First-principles data

Within DD-PBE0 on HSE06 geometries, the (v_B + H_i) complex in BN (No. 216) (charge 0, spin 1, about C3v symmetry, nucleus: B with 4 N at 1.51 to 1.58 Å, 1.51 Å from the atom with the most spin, mean of 3 alike) is found to have an isotropic ¹¹B hyperfine coupling a of -8.18 MHz, an axial ¹¹B hyperfine coupling b (A∥ = a + 2b) of 1.07 MHz, a quadrupole coupling eQVzz/h of ¹¹B of -0.39 MHz and a net spin on the atom (in its Voronoi cell) of -0.008 electrons.